Compound & Space group & Case & Method & Remark & Highest-frequency Γ mode without LO–TO splitting [1/cm] \\
\hline
AuAsTe$_4$ & C2/m & - & r2SCAN meta-GGA & without LO-TO splitting & 151 \\
MoAs & P$\bar{6}$m2 & keeping the MoP lattice & r2SCAN meta-GGA & without LO-TO splitting & 361 \\
TiNbAu & P4/nmm & at 16 gigapascals & SevenNet-l3i5 (machine-learned potential) & without LO-TO splitting & 241 \\
Ti$_2$Rh & I4/mmm & uniaxial strain ∥ [001]: -3%, transverse dimensions constant & HSE06 hybrid DFT & without LO-TO splitting & 394 \\
ZnSnSb$_2$ & I$\bar{4}$2d & (001) plane strained biaxially by +2.4% & DFT-LDA & without LO-TO splitting & 202 \\
YTeCl & P4/nmm & - & vdW-DF2 & without LO-TO splitting & 253 \\
Y$_2$RuCo$_3$ & R$\bar{3}$m & keeping the Sc$_2$RuCo$_3$ lattice & MACE-MPA-0 (machine-learned potential) & without LO-TO splitting & 304 \\
KNaYScSe$_4$ & P2/m & - & r2SCAN+D3(BJ) & without LO-TO splitting & 255 \\
ZrTi$_2$Ni$_3$Si$_3$ & P3m1 & keeping the ZrTi$_2$Pt$_3$Si$_3$ lattice & PET-OMat-S (machine-learned potential) & without LO-TO splitting & 276 \\
Co₂MnNiB₂ (cobalt manganese nickel boride) & Fmm2 & [001], [100] shear strain component = +2.25% & MACE-MPA-0 (machine-learned potential) & without LO-TO splitting & 498 \\
TiNb$_2$Mn$_3$ & P4/mmm & uniaxial strain ε = -1% along [100] & DFT (PBEsol) & without LO-TO splitting & 329 \\
HfPbGe$_2$O$_8$ & C2/m & - & DFT (PBEsol) & without LO-TO splitting & 769 \\
Au$_2$In$_2$BiSb & P$\bar{4}$m2 & (001) plane strained biaxially by +1% & DFT (PBEsol) & without LO-TO splitting & 130 \\
ScAuAg & I4mm & +1% uniaxial strain along [110] & PET-MAD-S 1.6 (machine-learned potential) & without LO-TO splitting & 218 \\
ordered Sn$_{0.25}$Ge$_{1.75}$C & P3m1 & uniaxial strain ε = +1% along [11$\bar{2}$0] & DFT (PBEsol) & without LO-TO splitting & 661 \\
TaPd$_2$Al & P4/mmm & (001) plane strained biaxially by +1% & r2SCAN meta-GGA & without LO-TO splitting & 294 \\